Simulation summary

Ba₄PbTeBr₂ [P2/m]
functional: hybrid DFT (HSE06)
computed electronic band gap: 0.00 eV

ordered FeGe₀.₅Si₀.₅ [P4/mmm]
functional: DFT (r2SCAN)
computed electronic band gap: 0.00 eV

Pb2Cu3Cl8 [C2/m]
functional: r²SCAN+rVV10
computed electronic band gap: 0.00 eV

Tl₂SnTeSe [P2₁/m]
functional: hybrid DFT (HSE06)
computed electronic band gap: 0.00 eV

C8H8O2 [P-1]
functional: hybrid DFT (HSE06)
computed electronic band gap: 4.06 eV

RbTi₂Cl₈ [P1̄]
functional: r²SCAN+U+rVV10
computed electronic band gap: 0.00 eV

K5H3Cl2 [C2/m]
functional: hybrid DFT (HSE06)
computed electronic band gap: 4.55 eV

Zr₁₅VO₃₂ [P1]
functional: hybrid DFT (HSE06)
computed electronic band gap: 3.33 eV

MnFeTi₂O₆ [P1]
functional: r²SCAN+U
computed electronic band gap: 2.10 eV

Na₅ReN₄ [Pmmn]
functional: hybrid DFT (HSE06)
computed electronic band gap: 3.14 eV

MnFeRuAs [F-43m]
functional: DFT (r2SCAN)
computed electronic band gap: 0.00 eV

Pt₈In₂Bi [P4/mmm]
functional: DFT (r2SCAN)
computed electronic band gap: 0.00 eV

HgNpGeI6 [P312]
functional: hybrid DFT (HSE06)
computed electronic band gap: 0.70 eV

Mg2C3 [C2/m]
functional: hybrid DFT (HSE06)
computed electronic band gap: 2.30 eV

La₄CoInSn [Cmcm]
functional: DFT (r2SCAN)
computed electronic band gap: 0.00 eV

CaIn₈Bi₆ [R3̄]
functional: hybrid DFT (HSE06)
computed electronic band gap: 0.00 eV

AcAuSbH [P3m1]
functional: hybrid DFT (HSE06)
computed electronic band gap: 0.38 eV

RbNa₂(O₂)₂ [P1]
functional: hybrid DFT (HSE06)
computed electronic band gap: 0.11 eV

platinic bromide (PtBr₄) [P2/c]
functional: r²SCAN+rVV10
computed electronic band gap: 1.01 eV

BaNi₂SnSb [P4/nmm]
functional: DFT (r2SCAN)
computed electronic band gap: 0.00 eV

C₁₀H₁₆N₄O₇Zn [P1̄]
functional: hybrid DFT (HSE06)
computed electronic band gap: 4.69 eV

Tl2InVF6 [P-1]
functional: hybrid DFT (HSE06)
computed electronic band gap: 3.31 eV

ZrNbPd₁₄ [P4/mmm]
functional: DFT (r2SCAN)
computed electronic band gap: 0.00 eV

GdOs₂CP [Cmcm]
functional: hybrid DFT (HSE06)
computed electronic band gap: 0.00 eV

Ca₁₁InSb₉ [Iba2]
functional: hybrid DFT (HSE06)
computed electronic band gap: 1.36 eV

cotunnite-type SrH2 [Pnma]
functional: GW (G₀W₀@r²SCAN)
computed electronic band gap: 5.36 eV

C₁₄H₁₃NOS [P2₁]
functional: hybrid DFT (HSE06)
computed electronic band gap: 3.98 eV

C₆H₁₈Cl₂O₆P₂Pd [Cc]
functional: hybrid DFT (HSE06)
computed electronic band gap: 4.55 eV

KYb₃F₁₀ [Fm3̄m]
functional: hybrid DFT (HSE06)
computed electronic band gap: 6.46 eV

gold(III) phosphate (AuPO₄) [C2/c]
functional: hybrid DFT (HSE06)
computed electronic band gap: 3.56 eV

Mg4NiIn [C2/c]
functional: DFT (r2SCAN)
computed electronic band gap: 0.00 eV

Na2Yb2B2TeO10 [P21/c]
functional: DFT (r2SCAN)
computed electronic band gap: 1.03 eV